Computed values

formula & system & functional & mean atomic volume [Å³ per atom] \\
\hline
ilmenite-type zinc metatitanate & (0001) plane strained biaxially by -1.2% & LDA+U & 10.0 \\